We ran r²SCAN+rVV10 on SrAl₂Te₂Se₂ [Cccm] and found that its gap slope with pressure is -9.8 meV/GPa, its calculated gap slope with log volume is 0.29 eV, its calculated least direct gap slope with log volume is -0.16 eV and its hydrostatic bulk modulus is 29.5 GPa.
When NiTi₂O₂(PO₄)₂ [P2₁/c] is calculated with r²SCAN+U, the gap slope with pressure is -21.4 meV/GPa, the calculated gap slope with log volume is 2.42 eV, the calculated least direct gap slope with log volume is 2.45 eV, the log moment slope with log volume is -0.02 and the hydrostatic bulk modulus is 113 GPa.